Computed values

When a carbon–carbon defect pair (CN–CN) in AlN (aluminum nitride) (charge +3, spin 1/2, about Cs symmetry, nucleus: Al with 4 N at 1.87 to 1.91 Å, 3.8 Å from the atom with the most spin, mean of 2 alike) is calculated with HSE06, the quadrupole coupling eQVzz/h of ²⁷Al is -3.10 MHz, the field-gradient asymmetry η is 0.59, the net spin on the atom (in its Voronoi cell) is 0.002 electrons and the net p spin on the atom (in its PAW sphere) is 0.001 electrons.